DFT results

When a hydrogen–tin defect pair (H(i)–Sn(Ge)) in diamond-cubic Ge [Fd-3m] is calculated with hybrid DFT (HSE06), the metastable (+/0) thermodynamic transition level above the valence band edge is 0.56 eV, the metastable (+/0) thermodynamic transition level below the conduction band edge is 0.18 eV, the metastable (0/-) thermodynamic transition level above the valence band edge is 0.25 eV and the metastable (0/-) thermodynamic transition level below the conduction band edge is 0.50 eV.